First-principles data

compound; symmetry; theory; result
PtRhNiAl3; Pmmm; r²SCAN; "calculated density 9.229 g/cm3; mean nearest-neighbour (NN) spacing 2.538 Å"
VCrIr₁₀; Imm2; r²SCAN; "calculated density 20.12 g/cm3; mean nearest-neighbour (NN) spacing 2.667 Å; unit-cell parameter a 8.178 Å; unit cell dimension b 8.656 Å; lattice parameter c 4.723 Å; mean distance d_avg of the 12 nearest atoms from the Cr site 2.694 Å"